Simulation summary

1. H-precovered 4H-SiC(0001) surface with bilayer steps, bare only where the reaction needs open sites, reaction SiF4(g) → SiF3* + F* (dissociative adsorption; SiF3 goes to the C atom and F to the Si atom) at an atom of a step's edge and a top atom bonded to it (bare C and bare Si), periodic surface cell, 2.62 nm²: RPBE//r2SCAN+rVV10 (remark: not checked against measurements) adsorption energy prior to reaction, negative for binding 0.16 eV, reaction energy relative to the separated reactants -1.53 eV